Li2NbS6Sb in R3, no. 146
functional: SevenNet-l3i5 (machine-learned potential)
lowest zone-center optical phonon frequency (negative if imaginary): 70.04 cm⁻¹

CoNi3Si4 in R3
functional: MACE-MPA-0 (machine-learned potential)
formation energy: -0.50 eV atom⁻¹

AlGa2LuO6 in R3, no. 146
functional: PW91
computed Eg: 3.25 eV

AgCCd2Cl in P4/mmm, no. 123
functional: B3LYP
computed Eg^dir: 2.034 eV